First-principles data

Calculations on gaseous Ni(iPr-fmd)2 (iPr-fmd: N,N'-diisopropylformamidinato) with PBE0-D3(BJ) (remark: a ground state's spin is unsure) yield a shortest Ni-N distance, centre to ligand of 1.923 Å, a max. Ni-N bond length (central atom to ligand) of 1.927 Å, an IAO partial charge of the central Ni atom of 0.89 e and a Bader charge of the central Ni atom of 0.97 e.